At the r2SCAN+D3(BJ)-ATM level, SrSi4O9 (space group P-6c2) shows a mean electron mass of 0.53 m_e. At the HSE06 hybrid DFT level, Ge2C (space group I-4m2) (remark: doubtful) shows a theoretical smallest direct gap of 0.393 eV.